{"compound": "barium palladium silver antimonide (BaPdAgSb2)", "space_group": "Cmme, no. 67", "system": "bismuth substitutional on antimony (Bi_Sb) (4-fold site), 1 of 12 replaced", "method": "HSE06", "density of states within about 0.4 eV of the Fermi energy [states/eV per atom]": 0.326}
{"compound": "CuTa4Te4Se4", "space_group": "F-43m, no. 216", "system": "neutral selenium-site vacancy (V_Se), cell size N_atoms = 52", "method": "PBEsol", "density of states within about 0.4 eV of the Fermi energy [states/eV per atom]": 0.612}
{"compound": "strontium ruthenium hydride (Sr2RuH6)", "space_group": "Fm-3m, no. 225", "system": "(110) facet, thickness t = 8.0 Å", "method": "HSE06", "computed minimum direct band gap [eV]": 2.848}
{"compound": "Y6Ge2Se3S", "space_group": "P-1, no. 2", "system": "neutral sulfur antisite on the germanium site (S_Ge), 36-atom supercell, referenced to the pure elements", "method": "r2SCAN", "defect formation energy [eV]": -2.1}
{"compound": "stannite silver zinc tin sulfide", "system": "niobium substitutional on silver (Nb_Ag), 1 of 10 replaced", "method": "PET-OMat-S (machine-learned potential)", "ΔE_sub [eV]": 0.2}
{"compound": "B2 CoSc", "system": "titanium substitutional on scandium (Ti_Sc), 1 of 16 replaced", "method": "PBEsol+DMFT", "maximum dynamically screened moment of a d shell in the paramagnetic state [Bohr magnetons]": 0.201, "maximum equal-time d-shell moment [Bohr magnetons]": 1.525}
{"compound": "Ti-Pt-In-Bi compound Ti2Pt2InBi", "space_group": "I-42d, no. 122", "system": "(110) facet, thickness t = 6.6 Å", "method": "rMS-RPBEl", "work function φ [eV]": 4.0}
{"compound": "HfZr2N", "space_group": "Immm", "system": "(010) surface, 4.4 Å film", "method": "LDA", "E_surf [J/m²]": 2.0}
{"compound": "lanthanum yttrium rhodium germanide (LaYRh2Ge4)", "space_group": "C2/m, no. 12", "system": "tin substitutional on germanium (Sn_Ge) (site 2 of 3), 1 of 16 replaced", "method": "HSE06", "density of states within about 0.4 eV of the Fermi energy [states/eV per atom]": 0.296}
{"compound": "SnCo2Fe2Mn2Si", "space_group": "P-4m2, no. 115", "method": "PET-OMat-S (machine-learned potential)", "excess enthalpy over a mechanical mixture of P-4m2 Mn4Co2SnSi and P-4m2 Fe4Co2SnSi [meV per atom]": 61.23}
{"compound": "HfCs2F4Cl2", "space_group": "C2/m, no. 12", "system": "neutral chlorine-site vacancy (V_Cl), 36-atom supercell, referenced to the pure elements", "method": "TM", "remark": "doubtful: it includes the strain energy of another functional's geometry", "defect formation energy [eV]": 4.6}
{"compound": "hafnium titanium silicide (HfTi3Si4)", "space_group": "Pmc21, no. 26", "system": "(110) facet, thickness t = 8.3 Å", "method": "PET-OMat-S (machine-learned potential)", "E_surf [J/m²]": 2.1}
{"compound": "Mo-Al compound MoAl5", "space_group": "P6322, no. 182", "method": "HSE12s", "density of states within about 0.4 eV of the Fermi energy [states/eV per atom]": 0.161}
{"compound": "lithium iridium fluoride (LiIrF6)", "space_group": "R-3, no. 148", "system": "calcium substitutional on lithium (Ca_Li), 1 of 4 replaced", "method": "r2SCAN", "remark": "doubtful: the run may have ended in a false, metastable or unconverged electronic or spin state", "density of states within about 0.4 eV of the Fermi energy [states/eV per atom]": 0.341, "spin polarisation near the Fermi level [%]": -98.04}
{"compound": "zinc molybdenum fluoride (ZnMoF6)", "space_group": "R-3, no. 148", "system": "(11-20) facet, thickness t = 10.4 Å", "method": "PBEsol", "E_surf [J/m²]": 0.5}
{"compound": "Ti-Co-Cu compound Ti3Co2Cu", "system": "(110)-oriented slab, around 8 angstroms thick, outermost cobalt swapped out for rhodium", "method": "PBEsol", "average distance from each atom to its closest neighbor [Å]": 2.527, "distance between the outermost atomic planes [Å]": 6.565, "first-neighbor distance from a substitutional site to the film's host atoms [Å]": 2.510}
{"compound": "Cu-Ti-Bi compound CuTi2Bi3", "space_group": "P-4m2, no. 115", "system": "neutral copper antisite on the bismuth site (Cu_Bi) (8-fold site), 24-atom supercell, referenced to the pure elements", "method": "rMS-RPBEl", "remark": "doubtful: it includes the strain energy of another functional's geometry", "defect formation energy [eV]": 1.5}
{"compound": "Ca2YCu4Ge4", "space_group": "C2/m", "system": "La substituting for Ca, 1 in 6", "method": "PBEsol", "ΔE_sub [eV]": -0.5}
{"compound": "W-Ru-Zn compound WRu2Zn", "space_group": "Fm-3m, no. 225", "system": "neutral zinc-site vacancy (V_Zn), 32-atom supercell, referenced to the pure elements", "method": "PBEsol", "defect formation energy [eV]": 2.1}
{"compound": "lithium sulfide(11-20)", "space_group": "P63/mmc, no. 194", "system": "thickness t = 3.9 Å", "method": "PET-OMat-S (machine-learned potential)", "E_surf [J/m²]": 0.4}
{"compound": "InSb5Se4Te5", "space_group": "Cm", "system": "sheet, 1 layer", "method": "rVV10", "remark": "doubtful", "electron band mass [m_e]": 0.15}
{"compound": "Sc-Rh-Ga compound ScRh4Ga3", "space_group": "R-3m, no. 166", "method": "PET-OMat-S (machine-learned potential)", "atomic volume [A^3/atom]": 15}
{"compound": "silver tin selenide (Ag4SnSe5)", "system": "(001)-oriented slab, around 8 angstroms thick, outermost tin swapped out for titanium", "method": "SOGGA", "work function φ [eV]": 5.6}
{"compound": "AlBN2", "space_group": "C222, no. 21", "system": "oxygen substitutional on nitrogen (O_N) (next to 4 B), +3% biaxial strain in the (110) plane (cubic {100}), 1 in 16 substituted", "method": "PBEsol", "computed widest gap in the density of states around E_F [eV]": 2.219, "computed E_gap (HOMO-LUMO) [eV]": 0.000}